A sheet of Hf3S2Se2Te2 (space group C2/m) (2 layers) was studied in r2SCAN meta-GGA, where its work function equals 4.94 eV. A (110) film of CoAl (about 8 Å thick, with Ti for the outermost Al) was studied in DFT (PBE), where its work function equals 4.48 eV. Mo2Co2NiSi4(11-20) (space group P3m1) (7.5 Å film) was studied in DFT (PBEsol), where its work function equals 4.73 eV. Within BLYP, a (10-11) film of In (about 12 Å thick, with Sb for the outermost In) is found to have a work function of 3.96 eV. Within DFT (PBE), half-Heusler ZrPtSn(110) (13.6 Å film) is found to have a work function of 4.10 eV. ThCr2Si2-type SrCo2P2(101) (3.5 Å film) was studied in WC, where its work function equals 4.27 eV. Experiment gives VO2 (P21/c) a work function of 4.81 eV. rutile VO2(100) (space group P42/mnm) (11.3 Å film) was studied in DFT (PBE), where its work function equals 5.72 eV. Within DFT (PBEsol), HfZrC2(10-10) (space group R-3m) (4.7 Å film) is found to have a work function of 3.90 eV. When CuO (C2/c) is measured, the work function is 5.34 eV (photoelectric threshold of semiconductor, surface possibly not fully clean). CuO(101) (space group P42/mmc) (7.7 Å film) was studied in DFT (PBEsol), where its work function equals 5.62 eV. Experimentally, PtSi (Pnma) has a work function of 5.4 eV (approximate mid-value of reported values). The (001) surface of orthorhombic PtSi (space group Pnma) (14.8 Å film) was studied in r2SCAN meta-GGA, where its work function equals 4.87 eV. A slab cut parallel to the (10-10) plane of NbN (about 10 Å thick, with Zr for the outermost Nb) was studied in DFT (PBEsol), where its work function equals 3.52 eV. A freestanding sheet of Sn4TeS5Se2 was studied in DFT (PBEsol) (remark: doubtful), where its work function equals 5.10 eV. The (110) surface of L10 NiZn (space group P4/mmm) (7.7 Å film) was studied in DFT (PBE), where its work function equals 4.49 eV. A slab cut parallel to the (110) plane of GaSb (about 9 Å thick, with N for the outermost Sb) was studied in DFT-LDA, where its work function equals 5.01 eV. Within DFT (PBE), a slab cut parallel to the (110) plane of CoSi2 (about 9 Å thick) is found to have a work function of 4.90 eV. Within DFT (PBE), Pd2GeSi(100) (space group Pmn21) (5.2 Å film) is found to have a work function of 4.52 eV.